First-principles data

According to r2SCAN+rVV10, a freestanding (100)-oriented rutile TiO$_2$ (P42/mnm) film 6 cation layers thick (in-plane lattice constants optimized, areas taken before relaxation, unpassivated) (remark: the same calculation in HSE06 missed its lab check; the k-mesh can miss a band edge) has an ionisation energy from the bulk band edge (mean of both faces) of 7.74 eV.
At the r2SCAN+rVV10 level, a free-standing (101) film of 8 cation layers cut from polar orthorhombic (Pca21) Hf0.5Zr0.5O2 (polar axis c, Hf and Zr in alternate planes, 1×2 cell, with 3 × (OH⁻ added on the positive face and H⁺ added on the negative face) per 74 Å² cell) (remark: not checked against measurements; sensitive to the arrangement of H; the k-mesh can miss a band edge) shows an ionisation energy of the positively polarised face of 6.19 eV, an IP (P⁻ surface) of 5.17 eV, an E$_{vac}$ − E$_{CBM}$ at the positive polar face of 2.60 eV, an electron affinity E$_{vac}$ − E$_C$ on the side with negative bound polarization charge of 1.58 eV and a calculated energy gap (counting any surface states) of 3.59 eV.
According to one-shot HSE06 on r2SCAN+rVV10 orbitals and geometries, a t-ZrO$_2$ (112) slab in vacuum (P42/nmc, 8 cation layers) (H$_2$O adsorbed on both surfaces at 2 per 37 Å² each, indexed to lattice parameters 3.6, 3.6 and 5.2 Å) (remark: this method missed its lab check; it may have no barrier to the lower form; sensitive to the arrangement of H; only metastable; the k-mesh can miss a band edge) has an ionisation energy from the bulk band edge (mean of both faces) of 7.70 eV.
At the one-shot HSE06 on r2SCAN+rVV10 orbitals and geometries level, a free-standing (100) film of 8 cation layers cut from body-centred tetragonal (P42/mnm) ZnO (clean slab, indexed to a 5.5 × 5.5 × 3.3 Å bulk cell) (remark: not checked against measurements; the k-mesh can miss a band edge) shows an ionization energy averaged over both surfaces of 6.95 eV, an EA (average of both surfaces) of 4.42 eV and a calculated energy gap (counting any surface states) of 2.53 eV.
At the r2SCAN+rVV10 level, a free-standing (101) film of 8 cation layers cut from polar orthorhombic (Pmn21) HfO2 (indexed on a 3.4 × 5.1 × 3.8 Å cell, bare, faces named by its polarization as cut) (remark: not checked against measurements; the film left that phase as it relaxed, and what it became depends on the search; the k-mesh can miss a band edge) shows an ionisation energy of the positively polarised face of 7.54 eV, an IP (P⁻ surface) of 7.44 eV, an E$_{vac}$ − E$_{CBM}$ at the positive polar face of 3.32 eV, an electron affinity E$_{vac}$ − E$_C$ on the side with negative bound polarization charge of 3.22 eV and a calculated energy gap (counting any surface states) of 4.22 eV.